Computed values

Task: estimate the r²SCAN result for an O atom (bonded to 3 Ga; 2.57 Å from the defect) at an O vacancy holding two H (charge 0; as two H on metals; the missing O was bonded to 1 In, 1 Ga and 1 Zn; nearest metals Ga at 1.8 Å, Zn at 2.2 Å, In at 2.3 Å, Zn at 2.8 Å and Ga at 3.6 Å) in amorphous InGaZnO4 (remark: such values missed their lab check; a learned potential made the glass; includes a lasting rearrangement of the glass).
Answer: quadrupole coupling C_Q of ¹⁷O 5.55 MHz and field-gradient asymmetry η 0.42

Task: estimate the harmonic transition-state theory on optB88-vdW//rev-vdW-DF2 result for cyclo[C(CHC)CHCHCHCH](ads) + O(ads) → cyclo[C(CHC)CCHCHCH](ads) + OH(ads) on Ru(0001) (remark: the same calculation in rev-vdW-DF2 missed its lab check on barriers).
Answer: log10 of the forward rate constant in s⁻¹ (200 °C, per site at unit coverages) -6.7, log10 of the forward rate constant in s⁻¹ (300 °C, per site at unit coverages) -3.3, log10 of the forward rate constant in s⁻¹ (400 °C, per site at unit coverages) -0.9 and log10 of the backward rate constant in s⁻¹ (300 °C, per site at unit coverages) 8.0